According to r²SCAN, the (1 1 0) pyrochlore Hf$_{2}$La$_{2}$O$_{7}$ surface has an ionization energy of 5.55 eV.